Compound, Symmetry, Case, Method, Calculated band gap [eV]
rhombohedral K4ZnSb2, R-3m, "(10-10)-plane biaxial strain: +2%, cell clamped out of plane", DD-RSH-CAM, 1.89
tetragonal HfTiPdCu, P4mm, -, HISS, 0.00
tetragonal IrPt2, I4/mmm, -, LDA, 0.00
orthorhombic ordered Ta0.5Nb0.5Bi, Pmm2, "biaxial ε_∥ = -2%, (010) plane", HISS, 0.00